Simulation summary

Compound & Space group & Method & Result \\
\hline
PbSb2O6-type CaSb2O6 & P-31m & r2SCAN, averaged at 300 K & mean hole mass 4.70 mₑ \\
NbO2Br & P2_1/m & a calculation of effective masses (r2SCAN on HSE06+D3's structure, without spin-orbit coupling) & mean hole mass 1.95 mₑ; density-of-states mass of the electrons 1.01 mₑ; electron mass in the lightest direction 0.43 mₑ; electron mass in the heaviest direction 6.03 mₑ; electrons' distance to the next band at their edge 0.20 eV; density-of-states mass of the holes 3.42 mₑ \\
BiSiTe3 & R-3 & r2SCAN, averaged at 300 K & mean hole mass 0.42 mₑ \\
TbCrSe3 & Pnma & r2SCAN, averaged at 300 K & mean hole mass 0.51 mₑ \\
CaBi2O4 & I4/mmm & r2SCAN, averaged at 300 K & mean hole mass 1.17 mₑ \\
Lu3InO6 & R-3 & r2SCAN, averaged at 300 K & mean hole mass 3.93 mₑ \\
Cd2SiO4 & I-42m & a calculation of effective masses (r2SCAN on HSE06's structure, without spin-orbit coupling) & mean hole mass 2.41 mₑ; density-of-states mass of the electrons 0.35 mₑ; electron mass in the lightest direction 0.36 mₑ; electron mass in the heaviest direction 0.36 mₑ; electrons' distance to the next band at their edge 5.00 eV; density-of-states mass of the holes 3.92 mₑ \\
InSCl & P2_1/m & r2SCAN+rVV10, averaged at 300 K & mean hole mass 1.51 mₑ \\
Sr2AlAsO6 & Fm-3m & a calculation of effective masses (r2SCAN on HSE06's structure, without spin-orbit coupling) & mean hole mass 1.71 mₑ; density-of-states mass of the electrons 0.31 mₑ; electron mass in the lightest direction 0.32 mₑ; electron mass in the heaviest direction 0.32 mₑ; electrons' distance to the next band at their edge 3.96 eV; density-of-states mass of the holes 4.69 mₑ \\
Li5Al3Si2P2 & I-4m2 & a calculation of effective masses (r2SCAN on HSE06's structure, without spin-orbit coupling) & mean hole mass 0.41 mₑ; density-of-states mass of the electrons 0.36 mₑ; electron mass in the lightest direction 0.24 mₑ; electron mass in the heaviest direction 0.69 mₑ; electrons' distance to the next band at their edge 0.08 eV; density-of-states mass of the holes 1.24 mₑ \\
Sr2Mn2OSe2F2 & I4/mmm & r2SCAN, averaged at 300 K & mean hole mass 1.90 mₑ \\
Tl2SrHfS4 & C2/c & r2SCAN+rVV10, averaged at 300 K & mean hole mass 0.35 mₑ \\
ZnIn2Se4 & I-4 & r2SCAN, averaged at 300 K & mean hole mass 0.67 mₑ \\
Mg5Sb2Te2 & P-3m1 & r2SCAN, averaged at 300 K & mean hole mass 0.45 mₑ \\
Li6Ca2CdO6 & R-3 & r2SCAN, averaged at 300 K & mean hole mass 4.66 mₑ \\
Bi6O4S5 & I4/mmm & r2SCAN+rVV10, averaged at 300 K & mean hole mass 0.91 mₑ \\